Simulation summary

Q: What does PBEsol give for Li₄SiCPN₃ in #38 (remark: doubtful: the cell and its end members may not have kept one structure)?
A: The mixing energy relative to Li₄C₂PN₃ and Li₄Si₂PN₃ in the Amm2 structure is 21.00 meV/atom.